DFT results

Calculations on NaAuC2 (P-6m2) with PBEsol yield a G_VRH of 18.29 GPa, an E_VRH of 47.73 GPa, a single-crystal elastic constant C11 of 21.48 GPa, a single-crystal elastic constant C12 of 17.91 GPa, a single-crystal elastic constant C13 of 1.72 GPa and a single-crystal elastic constant C33 of 477.7 GPa.

With HSE06, we obtain for ordered W1.5Mo0.5TaAl (Pm) a G_VRH of 129.8 GPa, an E_VRH of 330.2 GPa, a largest normal-mode wavenumber at the simulation cell's Brillouin-zone center of 340.8 1/cm, an excess enthalpy over a mechanical mixture of Pmm2 W3Mo3Al2 and Pmm2 W3Ta3Al2 of -42.21 meV atom⁻¹, a ν_H of 0.271 and a speed of sound (longitudinal, polycrystalline) of 5.449 km/s.

With MACE-MPA-0 (machine-learned potential), we obtain for TaVMoC2 (R3m) a G_VRH of 155.6 GPa, an E_VRH of 402.5 GPa, a single-crystal elastic constant C11 of 528.5 GPa, a single-crystal elastic constant C12 of 193.8 GPa, a single-crystal elastic constant C13 of 226.4 GPa and a single-crystal elastic constant C33 of 576.7 GPa.

With PBEsol, we obtain for Li3MoO3F3 (R3) a G_VRH of 34.82 GPa, an E_VRH of 88.30 GPa, a single-crystal elastic constant C11 of 117.5 GPa, a single-crystal elastic constant C12 of 40.77 GPa, a single-crystal elastic constant C13 of 32.54 GPa and a single-crystal elastic constant C33 of 123.7 GPa.

With PET-MAD-S 1.6 (machine-learned potential), we obtain for ordered Cu2CdSiTe3.5Se0.5 (P1) a G_VRH of 17.19 GPa, an E_VRH of 46.23 GPa, a largest normal-mode wavenumber at the simulation cell's Brillouin-zone center of 347.9 1/cm, an excess enthalpy over a mechanical mixture of Aem2 Cu2CdSiTe4 and Aem2 Cu2CdSiSe4 of 6.422 meV atom⁻¹, a ν_H of 0.344 and a speed of sound (longitudinal, polycrystalline) of 3.578 km/s.

Calculations on ordered In0.2Ga0.6Al0.2P (Imm2) with PET-MAD-S 1.6 (machine-learned potential) yield a G_VRH of 44.90 GPa, an E_VRH of 112.6 GPa, a ν_H of 0.254, a theoretical Vickers hardness (H_v, empirical model) of 6.780 GPa, a speed of sound (longitudinal, polycrystalline) of 5.878 km/s and a shear sound speed (polycrystalline) of 3.376 km/s.

Calculations on WRuCu2 (P4/mmm) with MACE-MPA-0 (machine-learned potential) yield a G_VRH of 77.86 GPa, an E_VRH of 211.0 GPa, a single-crystal elastic constant C11 of 331.1 GPa, a single-crystal elastic constant C12 of 263.5 GPa, a single-crystal elastic constant C13 of 181.9 GPa and a single-crystal elastic constant C33 of 296.5 GPa.

Calculations on LaPd (P2_1/m) with MACE-MPA-0 (machine-learned potential) yield a G_VRH of 16.24 GPa, an E_VRH of 44.73 GPa, a ν_H of 0.377, a speed of sound (longitudinal, polycrystalline) of 3.239 km/s, a shear sound speed (polycrystalline) of 1.440 km/s and a Debye temperature (elastic) of 163.3 K.

Calculations on La3Fe2Sb3O14 (R-3m) with SevenNet-0 (machine-learned potential) yield a G_VRH of 61.82 GPa, an E_VRH of 162.1 GPa, a single-crystal elastic constant C11 of 222.9 GPa, a single-crystal elastic constant C12 of 96.15 GPa, a single-crystal elastic constant C13 of 101.6 GPa and a single-crystal elastic constant C33 of 245.8 GPa.

Calculations on SiBiTe3 (R-3) with PET-OMAD-S+D3(BJ) (machine-learned potential) yield a G_VRH of 18.00 GPa, an E_VRH of 46.15 GPa, a single-crystal elastic constant C11 of 61.94 GPa, a single-crystal elastic constant C12 of 19.21 GPa, a single-crystal elastic constant C13 of 26.23 GPa and a single-crystal elastic constant C33 of 50.79 GPa.

With MACE-MPA-0 (machine-learned potential), we obtain for YScAlN3 (Cm) a G_VRH of 92.86 GPa, an E_VRH of 228.1 GPa, a largest normal-mode wavenumber at the simulation cell's Brillouin-zone center of 645.5 1/cm, an excess enthalpy over a mechanical mixture of C2/m Sc2AlN3 and C2/m Y2AlN3 of 42.22 meV atom⁻¹, a ν_H of 0.228 and a speed of sound (longitudinal, polycrystalline) of 7.519 km/s.

With MACE-MPA-0 (machine-learned potential), we obtain for HZn2BO4 (P2_1) a G_VRH of 21.82 GPa, an E_VRH of 51.79 GPa and a ν_H of 0.186.

With PBEsol, we obtain for BaCuAsS4 (I-4) a G_VRH of 12.75 GPa, an E_VRH of 33.66 GPa, a single-crystal elastic constant C11 of 58.63 GPa and a single-crystal elastic constant C12 of 18.76 GPa.

With SevenNet-l3i5 (machine-learned potential), we obtain for CsY2TlSe4 (P-6m2) a G_VRH of 17.42 GPa, an E_VRH of 44.98 GPa, a single-crystal elastic constant C11 of 60.80 GPa, a single-crystal elastic constant C12 of 22.70 GPa, a single-crystal elastic constant C13 of 23.50 GPa and a single-crystal elastic constant C33 of 61.86 GPa.

With PBEsol, we obtain for MgCd2SSe2 (Immm) a G_VRH of 37.25 GPa, an E_VRH of 95.64 GPa, a ν_H of 0.284, a speed of sound (longitudinal, polycrystalline) of 4.604 km/s, a shear sound speed (polycrystalline) of 2.530 km/s and a Debye temperature (elastic) of 304.9 K.

With MACE-MPA-0 (machine-learned potential), we obtain for Ir2Co5 (C2/m) a G_VRH of 129.4 GPa, an E_VRH of 326.5 GPa, a ν_H of 0.262, a speed of sound (longitudinal, polycrystalline) of 5.492 km/s, a shear sound speed (polycrystalline) of 3.120 km/s and a Debye temperature (elastic) of 449.6 K.

Calculations on Pb3Zn2S2Te3 (Cm) with PET-OMat-S (machine-learned potential) yield a G_VRH of 8.29 GPa, an E_VRH of 21.57 GPa, a ν_H of 0.301, a speed of sound (longitudinal, polycrystalline) of 2.181 km/s, a shear sound speed (polycrystalline) of 1.163 km/s and a Debye temperature (elastic) of 121.2 K.

Calculations on silicon monotelluride (Cmc2_1) with r2SCAN+D3(BJ) yield a G_VRH of 18.35 GPa, an E_VRH of 45.07 GPa and a ν_H of 0.228.

With rVV10, we obtain for ordered Al0.75Ga0.25SnTe (Pm) a G_VRH of 13.27 GPa, an E_VRH of 34.27 GPa, a largest normal-mode wavenumber at the simulation cell's Brillouin-zone center of 322.1 1/cm, an excess enthalpy over a mechanical mixture of R-3m GaSnTe and R-3m AlSnTe of -2.121 meV atom⁻¹ and a ν_H of 0.292.

Calculations on Hf5ScAu8 (Amm2) with PET-OMAD-S (machine-learned potential) yield a G_VRH of 56.90 GPa, an E_VRH of 150.7 GPa, a largest normal-mode wavenumber at the simulation cell's Brillouin-zone center of 233.8 1/cm, an excess enthalpy over a mechanical mixture of I4/mmm Sc3Au4 and I4/mmm Hf3Au4 of 19.23 meV atom⁻¹, a ν_H of 0.325 and a speed of sound (longitudinal, polycrystalline) of 3.683 km/s.

Calculations on Zr2AgAl (I4/mmm) with MACE-MPA-0 (machine-learned potential) yield a G_VRH of 45.26 GPa, an E_VRH of 119.3 GPa, a single-crystal elastic constant C11 of 149.7 GPa, a single-crystal elastic constant C12 of 71.94 GPa, a single-crystal elastic constant C13 of 95.38 GPa and a single-crystal elastic constant C33 of 166.3 GPa.

With PBEsol, we obtain for ordered Cs0.5Rb0.5Au (Amm2) a G_VRH of 7.25 GPa, an E_VRH of 18.88 GPa, a ν_H of 0.302, a speed of sound (longitudinal, polycrystalline) of 1.911 km/s, a shear sound speed (polycrystalline) of 1.019 km/s and a Debye temperature (elastic) of 102.3 K.

Calculations on Cu8Se (I4/mmm) with PET-MAD-S 1.6 (machine-learned potential) yield a G_VRH of 36.21 GPa, an E_VRH of 98.66 GPa, a single-crystal elastic constant C11 of 160.6 GPa, a single-crystal elastic constant C12 of 87.90 GPa, a single-crystal elastic constant C13 of 106.9 GPa and a single-crystal elastic constant C33 of 151.3 GPa.

Calculations on InGa3AsSb3 (Cm) with PET-MAD-S 1.6 (machine-learned potential) yield a G_VRH of 24.94 GPa, an E_VRH of 63.13 GPa, a ν_H of 0.265, a speed of sound (longitudinal, polycrystalline) of 3.406 km/s, a shear sound speed (polycrystalline) of 1.925 km/s and a Debye temperature (elastic) of 222.3 K.

With r²SCAN, we obtain for RbAgO2 (Cmcm) a G_VRH of 13.97 GPa, an E_VRH of 36.55 GPa, a ν_H of 0.309, a speed of sound (longitudinal, polycrystalline) of 3.377 km/s, a shear sound speed (polycrystalline) of 1.777 km/s and a Debye temperature (elastic) of 213.9 K.

Calculations on Pb3Sn3SeTe5 (P2/m) with PBEsol yield a G_VRH of 29.06 GPa, an E_VRH of 72.32 GPa, a ν_H of 0.244, a speed of sound (longitudinal, polycrystalline) of 3.393 km/s, a shear sound speed (polycrystalline) of 1.973 km/s and a Debye temperature (elastic) of 206.6 K.

With MACE-MPA-0 (machine-learned potential), we obtain for Ca3AlO (Pm-3m) a G_VRH of 29.80 GPa, an E_VRH of 74.29 GPa, a single-crystal elastic constant C11 of 69.85 GPa, a single-crystal elastic constant C12 of 38.27 GPa, a single-crystal elastic constant C44 of 45.54 GPa and a ν_H of 0.246.

Calculations on Co2CuPtNi3 (P-1) with MACE-MPA-0 (machine-learned potential) yield a G_VRH of 90.53 GPa, an E_VRH of 235.4 GPa, a largest normal-mode wavenumber at the simulation cell's Brillouin-zone center of 251.9 1/cm, an excess enthalpy over a mechanical mixture of C2/m Co2Pt2Ni3 and C2/m Co2Cu2Ni3 of -5.340 meV atom⁻¹, a ν_H of 0.300 and a speed of sound (longitudinal, polycrystalline) of 5.366 km/s.

With PET-OMat-S+D3(BJ) (machine-learned potential), we obtain for As4TeS5 (Cm) a G_VRH of 19.35 GPa, an E_VRH of 48.22 GPa, a largest normal-mode wavenumber at the simulation cell's Brillouin-zone center of 347.4 1/cm, an excess enthalpy over a mechanical mixture of C2/m As2Te3 and C2/m As2S3 of 13.72 meV atom⁻¹ and a ν_H of 0.246.

Calculations on BaSr2Y3Ag3In3 (Imm2) with PET-OMAD-S (machine-learned potential) yield a G_VRH of 11.05 GPa, an E_VRH of 30.55 GPa, a largest normal-mode wavenumber at the simulation cell's Brillouin-zone center of 141.5 1/cm, an excess enthalpy over a mechanical mixture of F-43m SrYAgIn and F-43m BaYAgIn of 1.136 meV atom⁻¹, a ν_H of 0.382 and a speed of sound (longitudinal, polycrystalline) of 3.044 km/s.

With SevenNet-l3i5 (machine-learned potential), we obtain for Mg3Rh2NiIn3 (P-62m) a G_VRH of 20.73 GPa, an E_VRH of 57.81 GPa, a single-crystal elastic constant C11 of 143.1 GPa, a single-crystal elastic constant C12 of 103.1 GPa, a single-crystal elastic constant C13 of 77.43 GPa and a single-crystal elastic constant C33 of 84.91 GPa.

Calculations on Ni3Ag6InSb (Cm) with PET-OMat-S (machine-learned potential) yield a G_VRH of 24.13 GPa, an E_VRH of 67.12 GPa, a largest normal-mode wavenumber at the simulation cell's Brillouin-zone center of 182.0 1/cm, a ν_H of 0.391, a speed of sound (longitudinal, polycrystalline) of 3.736 km/s and a shear sound speed (polycrystalline) of 1.582 km/s.